With HSE06, we obtain for a neutral vacancy on the tin sublattice (next to 1 S and 5 Se) in a sheet of Sn$_{3}$S$_{2}$Se$_{4}$ (supercell of 27 atoms) (remark: doubtful) an ionization potential of 6.00 eV.
Calculations on a (100)-oriented SnSe$_{3}$ surface (P2$_{1}$/m, #11) (thickness t = 11.1 Å) with PBEsol yield an ionization potential of 4.72 eV.
With PBEsol+D3, we obtain for the (110) surface of Be2SeTe (I-42d) (7.6 Å film) an ionization potential of 5.65 eV.
Calculations on a sheet of CaMgP2Se6 (R3) (1 layer) with HSE06+D3 yield an ionization potential of 6.87 eV.
With PBEsol, we obtain for the (10-10) facet of Be$_{3}$N$_{2}$ (beryllium nitride) (P6$_{3}$/mmc, #194) (thickness t = 7.4 Å) an ionization potential of 5.10 eV.
With HISS, we obtain for a sheet of B7N4P3 (Cm) (2 layers) (remark: doubtful) an ionization potential of 5.19 eV.
Calculations on a sheet of SnPtS2Se2 (C2/m) (2 layers) with rSCAN yield an ionization potential of 5.97 eV.
With GAM, we obtain for a two-dimensional (2D) nanosheet of In$_{8}$Te$_{5}$SeS$_{2}$ (remark: doubtful) an ionization potential of 5.60 eV.
Calculations on a (0001)-oriented AcAt$_{3}$ surface (P6$_{3}$/m, #176) (thickness t = 7.4 Å) with r2SCAN yield an ionization potential of 5.83 eV.
Calculations on a (100)-oriented Cs$_{2}$MgBr$_{4}$ surface (I4/mmm, #139) (thickness t = 13.4 Å) with LDA yield an ionization potential of 5.71 eV.
With vdW-DF-cx, we obtain for a two-dimensional (2D) nanosheet of ThSe$_{2}$Cl$_{2}$ (C2/m, #12) (layer count 1) an ionization potential of 6.02 eV.
With r2SCAN, we obtain for the (010) surface of Mg2ZnTe3 (Cc) (13.4 Å film) an ionization potential of 5.95 eV.
Calculations on a neutral Cd vacancy in a sheet of CdI2 (36-atom cell) with r2SCAN+rVV10 yield an ionization potential of 6.66 eV.
Calculations on a two-dimensional (2D) nanosheet of Zr$_{2}$Sn$_{3}$S$_{7}$Se$_{3}$ (Cm, #8) (layer count 1) with TM yield an ionization potential of 6.30 eV.
With HSE06, we obtain for a (001)-oriented GeSi$_{5}$ surface (P2/c, #13) (slab thickness 12.3 Å, H-passivated) an ionization potential of 5.39 eV.
With HSE12s+SOC, we obtain for a (11-20)-oriented FrKCl$_{2}$ surface (R-3m, #166) (thickness t = 11.7 Å) an ionization potential of 6.46 eV.
With HSE12s, we obtain for a thin (100)-oriented layer of Zn$_{2}$Ge$_{3}$O$_{8}$ (with a thickness of about 10 Å, orientation given in the ordered crystal's own axes) an ionization potential of 8.12 eV.
With N12, we obtain for the (110) surface of InCu3O2 (Cmce) (6.9 Å film) an ionization potential of 4.47 eV.
Calculations on a (110)-oriented Al$_{2}$SiS surface (I-42d, #122) (thickness t = 7.8 Å) with HISS yield an ionization potential of 5.64 eV.
Experiment gives AlSb (phase not stated) an ionisation energy of 5.22 eV (photothreshold). Calculations on the (100) facet of AlSb (aluminum antimonide) (P4$_{2}$/mnm, #136) (thickness t = 7.5 Å) with BLYP yield an ionization potential of 4.36 eV.
With r2SCAN+D4, we obtain for a (110)-oriented B$_{4}$CO$_{4}$ surface (I-4, #82) (thickness t = 16.1 Å) an ionization potential of 7.22 eV.
Calculations on a two-dimensional (2D) nanosheet of Sn$_{2}$PtSe$_{6}$ (C2/m, #12) (layer count 1) with r2SCAN yield an ionization potential of 5.94 eV.
With r2SCAN, we obtain for a (010)-oriented Ga$_{5}$AlP$_{4}$As$_{2}$ surface (Cm, #8) (thickness t = 11.7 Å) an ionization potential of 5.50 eV.
With r2SCAN, we obtain for a (010)-oriented RhAsP surface (P2$_{1}$/c, #14) (thickness t = 11.8 Å) an ionization potential of 5.04 eV.
Calculations on a (010)-oriented Ge$_{3}$Se$_{2}$Te surface (P2$_{1}$/m, #11) (thickness t = 8.1 Å) with r2SCAN yield an ionization potential of 4.82 eV.
With HSE06, we obtain for a (11-20)-oriented InAl$_{4}$N$_{2}$P$_{3}$ surface (R3m, #160) (thickness t = 5.5 Å) an ionization potential of 5.76 eV.
With PBEsol, we obtain for a (010)-oriented InTiF$_{5}$ surface (Imm2, #44) (thickness t = 8.9 Å) an ionization potential of 6.89 eV.
With r2SCAN+D3(BJ), we obtain for neutral selenium on the indium site in a sheet of InSbSSe$_{2}$ (supercell of 35 atoms) (remark: doubtful) an ionization potential of 5.09 eV.
Calculations on the (001) surface of Rb2SbF5 (Cmcm) (10.2 Å film) with r2SCAN yield an ionization potential of 6.41 eV.
With HSEsol, we obtain for a (010)-oriented Ga$_{4}$N$_{3}$As surface (Cm, #8) (thickness t = 5.0 Å) an ionization potential of 5.87 eV.
With HSE06, we obtain for a (110)-oriented Ba$_{4}$SiCl$_{4}$ surface (C2/m, #12) (thickness t = 13.2 Å) an ionization potential of 2.86 eV.
Calculations on the (010) facet of YNbO$_{4}$ (yttrium niobate) (P2/c, #13) (thickness t = 5.4 Å) with LDA yield an ionization potential of 7.09 eV.